- orthorhombic barium disilicide, (010) plane strained biaxially by -1.6%: r2SCAN meta-GGA (remark: doubtful) mean electronic relative permittivity 10.71, long-wavelength refractive index (mean over directions) 3.273
- SrCaMgSe3 (C2/c, no. 15): r2SCAN+D3(BJ)-ATM mean electronic relative permittivity 5.270, long-wavelength refractive index (mean over directions) 2.296
- Ag2VPO6 (C2/m, no. 12), (010) plane strained biaxially by +1%: r2SCAN meta-GGA mean electronic relative permittivity 4.508, long-wavelength refractive index (mean over directions) 2.123
- K2BaSrI6 (R3, no. 146): r2SCAN meta-GGA mean electronic relative permittivity 2.904, long-wavelength refractive index (mean over directions) 1.704, birefringence (extraordinary less ordinary index) 0.000
- bismuth niobate (Cmc21, no. 36), under uniaxial strain of +0.75% in the [010] direction: r2SCAN+D3(BJ) mean electronic relative permittivity 5.881, long-wavelength refractive index (mean over directions) 2.425
- rock salt thallium bromide: DFT (PBEsol) mean electronic relative permittivity 5.371, long-wavelength refractive index (mean over directions) 2.317, birefringence (extraordinary less ordinary index) 0.000 [measured: TlBr (Pm-3m): refractive index 2.37; TlBr (cubic, Pm-3m): electronic permittivity 5.34]
- Y2OS2 (Ibam, no. 72): r2SCAN+D3(BJ) mean electronic relative permittivity 5.763, long-wavelength refractive index (mean over directions) 2.401
- Mg2ZnS2Te (Cmc21, no. 36): r2SCAN meta-GGA mean electronic relative permittivity 4.881, long-wavelength refractive index (mean over directions) 2.209
- K2Lu4TaNbO12 (Cm): DFT (PBEsol) mean electronic relative permittivity 4.186, long-wavelength refractive index (mean over directions) 2.046
- Sc2ZnSnO6 (R3, no. 146): HLE16 mean electronic relative permittivity 4.156, long-wavelength refractive index (mean over directions) 2.039, birefringence (extraordinary less ordinary index) -0.055
- CdHgZn2S4 (I-4, no. 82): DFT (PBEsol) (remark: doubtful) mean electronic relative permittivity 7.156, long-wavelength refractive index (mean over directions) 2.675
- Sr2WO5 (C2/c): DFT (PBEsol) mean electronic relative permittivity 4.522, long-wavelength refractive index (mean over directions) 2.127